1. Co2Zn2N (space group P4/mmm): r²SCAN calculated bandgap energy 0.00 eV